Calculated properties

crystal, space group, system, theory, remark, energy of substitution [eV]
Tl5Nb2S4Cl9, Immm, "thallium-site mercury (Hg_{Tl}) (6-fold site), substitution level 1/10", DFT-HSE06, doubtful: it includes the strain energy of another functional's geometry, 2.15